{"formula": "La impurity replacing Hf at the 180° DW on (010) in the polar o-phase (Pca2_1) of HfO2", "case": "tetragonal-preserving, in-register wall, +1% biaxial strain normal to the polar direction, q=-1, defect at (0, 0, 0) in non-polar parent coordinates, wall area per defect 53 Å²", "xc": "LDA on r2SCAN+rVV10 geometries", "remark": "not checked against measurements; uncorrected for its images' field, which can attract the wall", "defect–domain-wall binding energy (positive = attractive) [eV]": 0.271, "absolute difference in defect energy between the two domains [eV]": 0.000}
{"formula": "Si_Hf–V_O pair at the 180° (100) DW in polar o-phase HfO2 (Pca2_1)", "case": "tetragonal pattern reversed, polar layers in register, charge 0, defect at (0, 0, 0) and (0.25, -0.25, 0.25) in the non-polar parent cell, 3-fold O site, one defect per 51 Å² of wall", "xc": "r2SCAN+rVV10", "remark": "not checked against measurements; the defect partly reverses its neighbours; the wall is held partway through a step, so it depends on the defects' spacing", "defect–domain-wall binding energy (positive = attractive) [eV]": 0.631}
{"formula": "O vacancy at the 180° domain wall on (100) in polar orthorhombic (Pca2₁) ZrO2", "case": "tetragonal pattern reversed, polar layers in register, charge 0, defect at (0.25, 0.25, 0.25) in the non-polar parent cell, 4-fold O site, one defect per 51 Å² of wall", "xc": "r2SCAN on r2SCAN+rVV10 geometries", "remark": "not checked against measurements", "defect–domain-wall binding energy (positive = attractive) [eV]": 0.113, "absolute difference in defect energy between the two domains [eV]": 0.005}
{"formula": "a proton bound to O at the 180° domain wall on (110) in tetragonal PbTiO3", "case": "with a and b clamped to SrTiO3, charge +1, defect at (0.5, 0.5, 0) of the non-polar parent's cell, one defect per 91 Å² of wall", "xc": "r2SCAN+rVV10", "remark": "not checked against measurements; uncorrected for its images' field, which can attract the wall", "defect–domain-wall binding energy (positive = attractive) [eV]": 0.176, "absolute difference in defect energy between the two domains [eV]": 0.001}
{"formula": "Mg_Ti–V_O defect dipole at a (100) 180° ferroelectric domain wall in tetragonal BaTiO3", "case": "with the a and b lattice parameters set to those of SrTiO3, net charge 0, defect at (0.5, 0.5, 0.5) and (0.5, 0.5, 0) in non-polar parent-cell coordinates, 65 Å² wall area per defect", "xc": "PBEsol on r2SCAN+rVV10 geometries", "remark": "not checked against measurements; the defect partly reverses its neighbours", "defect–domain-wall binding energy (positive = attractive) [eV]": 0.025, "absolute difference in defect energy between the two domains [eV]": 0.037}
{"formula": "tetragonal PbTiO3 with N replacing O at a head-to-tail 90° (101) domain wall", "case": "defect at (0, 0.5, 0.5) in the nonpolar prototype cell, charge -1, areal density on the wall of 1 per 89 Å²", "xc": "PBEsol on r2SCAN+rVV10 geometries", "remark": "not checked against measurements; the periodic cell distorts the wall's potential step; uncorrected for its images' field, which can attract the wall", "defect–domain-wall binding energy (positive = attractive) [eV]": 0.102, "absolute difference in defect energy between the two domains [eV]": 0.049}
{"formula": "Gd in place of Hf paired with a vacancy of O at the 180° domain wall on (100) in polar orthorhombic (Pca21) HfO2", "case": "with the tetragonal pattern reversed and the polar layers in register, charge +1, defect at (0, 0, 0) and (0.25, -0.25, 0.25) of the non-polar parent's cell, 3-fold O site, one defect per 51 Å² of wall", "xc": "r2SCAN+rVV10", "remark": "not checked against measurements; the wall slides freely from some places; uncorrected for its images' field, which can attract the wall", "defect–domain-wall binding energy (positive = attractive) [eV]": 1.382}
{"formula": "Zr impurity replacing Hf at the 180° DW on (010) in the polar o-phase (Pca2_1) of Hf0.5Zr0.5O2", "case": "tetragonal pattern kept, polar layers in register, cations ordered in planes alternating along c, -1% biaxial strain across the polar axis, charge 0, defect at (0, 0, 0) of the non-polar parent cell, one defect per 53 Å² of wall", "xc": "PBEsol on r2SCAN+rVV10 geometries", "remark": "not checked against measurements", "defect–domain-wall binding energy (positive = attractive) [eV]": 0.024, "absolute difference in defect energy between the two domains [eV]": 0.000}
{"formula": "Gd impurity replacing Zr at the 180° DW on (100) in the polar o-phase (Pca2_1) of ZrO2", "case": "no sign change of the tetragonal X2⁻ mode, polar layers in register, net charge -1, defect at fractional position (0, 0, 0) of the nonpolar parent, wall area 51 Å² per defect", "xc": "r2SCAN+rVV10", "remark": "not checked against measurements; the fixed cell favours places midway through a step; uncorrected for its images' field, which can attract the wall", "defect–domain-wall binding energy (positive = attractive) [eV]": 0.081}
{"formula": "Y impurity replacing Hf at the 180° DW on (010) in the polar o-phase (Pca2_1) of Hf0.5Zr0.5O2", "case": "tetragonal pattern kept, polar layers in register, cations ordered in planes alternating along c, -1% biaxial strain across the polar axis, charge -1, defect at (0, 0, 0) of the non-polar parent cell, one defect per 53 Å² of wall", "xc": "LDA on r2SCAN+rVV10 geometries", "remark": "not checked against measurements; the wall slides freely from some places; the wall is held partway through a step, so it depends on the defects' spacing; uncorrected for its images' field, which can attract the wall", "defect–domain-wall binding energy (positive = attractive) [eV]": 0.409}
{"formula": "calcium substituting for zinc at the 180-degree domain wall on (21-30) in wurtzite ZnO", "case": "IDB* domain wall, kink-to-kink distance 2½ cells, step carried by the kinks already present, charge state q = 0, planar defect density of 1 per 89 Å² of wall", "xc": "PBEsol on r2SCAN+rVV10 geometries", "remark": "not checked against measurements", "defect–domain-wall binding energy (positive = attractive) [eV]": 0.080, "absolute difference in defect energy between the two domains [eV]": 0.000}
{"formula": "a vacancy of N at the 180° domain wall on (11-20) in wurtzite GaN", "case": "the armchair inversion boundary, charge +1, one defect per 114 Å² of wall", "xc": "r2SCAN+rVV10", "remark": "not checked against measurements; uncorrected for its images' field, which can attract the wall", "defect–domain-wall binding energy (positive = attractive) [eV]": 0.311, "absolute difference in defect energy between the two domains [eV]": 0.000}